Computed values

Q: What does DFT (r2SCAN) give for Mn₂VS₄ (#2)?
A: The first moment of the normalized manganese partial phonon density of states is 179 cm^-1, the first moment of the normalized vanadium partial phonon density of states is 193 cm^-1 and the first moment of the normalized sulfur partial phonon density of states is 250 cm^-1.

Task: estimate the PBEsol with spin–orbit coupling result for Zr₂CuSb₃ (#115).
Answer: vF,rms 0.40 ×10⁶ m/s, ħω_ln 13 meV, Allen–Dynes root-mean-square phonon frequency ω2 15 meV, Eliashberg function moment 2∫ω α²F(ω) dω 98 meV², median phonon energy weighted by α²F(ω)/ω 12 meV and highest phonon energy ħω_max 26 meV

Task: estimate the r2SCAN+U and HSE06 result for NH₄NaMnP₂O₇·3H₂O (#9).
Answer: elastic constant C44 21.8 GPa, elastic constant C55 28.3 GPa, elastic constant C66 28.3 GPa, elastic constant C15 -2.5 GPa, elastic constant C25 -2.1 GPa and elastic constant C35 -0.6 GPa

Task: estimate the DFT (r2SCAN) result for ScHfTaO6 (P42nm) (at 600 K).
Answer: phononic part of the thermal conductivity 4.8 W/(m K), κL (isotopically pure) 4.8 W/(m K), phonon thermal conductivity for a grain size of 100 nm 3.7 W/(m K), lattice heat diffusivity 1.5 mm²/s, volumetric heat capacity at constant volume 3.17 MJ/(m³ K) and heat-capacity-weighted anharmonic linewidth-to-frequency ratio in percent 4.6